crystal, symmetry, case, functional, average volume per atom [Å³/atom]
SrInAs, P3m1, -, WC, 29.4
CsAlSeS, Ama2, +0.5% uniaxial strain along [001], r2SCAN, 36.6
Mg2Sc6N, Fm-3m, -, MS1, 21.5
SrCa4CdSe6, C2/m, -1.2% biaxial strain in the (010) plane, PBEsol, 25.2